Calculations on Nb2Pd3Se8 (Pbam) with r²SCAN yield a highest polar longitudinal optical phonon frequency of 290 cm⁻¹.
Calculations on manganese phosphorus triselenide (MnPSe3) (R-3, rhombohedral) with r2SCAN+rVV10 and PBEsol+U yield a highest polar longitudinal optical phonon frequency of 451 cm⁻¹.
Calculations on MgAl2(PO4)2(OH)2·8H2O (P-1, triclinic) with r²SCAN yield a highest polar longitudinal optical phonon frequency of 3750 cm⁻¹.
Calculations on Ca3ZnGe5O14 (P321, trigonal) with r²SCAN yield a highest polar longitudinal optical phonon frequency of 870 cm⁻¹.